| compound | space group | case | functional | remark | result |
|---|---|---|---|---|---|
| tetragonal SrTiO₃ | I4/mcm, No. 140 | technetium-on-titanium substitution (Tc_{Ti}), q = +3 | r2SCAN | such values missed their lab check | initial-state O 1s binding-energy shift from the perfect crystal (mean over 3 atoms 1.9 Å from the defect's centre, the lower in value of 2 sorts there) 1.16 eV; initial-state O 1s binding-energy shift from the perfect crystal (mean over 3 atoms 1.9 Å from the defect's centre, the higher in value of 2 sorts there) 1.21 eV; initial-state O 1s binding-energy shift from the perfect crystal (mean over 2 atoms 4.3 Å from the defect's centre) 0.13 eV |
| 4H-SiC with SiO₂ films on its polar faces (model 3) | - | Si atom (bonded to 2 O at 1.64 to 1.67 Å, 1 C at 1.94 Å and 1 Si at 2.50 Å; 1.4 Å from the defect's centre; 1.3 Å into the amorphous SiO2 from the interface at the C face (000-1) of 4H-SiC) at an O vacancy (charge 0; 1.7 Å into the amorphous SiO2 from the interface at the C face (000-1) of 4H-SiC) in a stack | r²SCAN ΔSCF on HSE06 geometries | atoms' shifts narrowly missed their lab check; one small model of the interface; the frozen core made Si's shifts 12% too large in test molecules | core-level Si 2p binding-energy shift (relative to the same atom without the defect) -0.74 eV |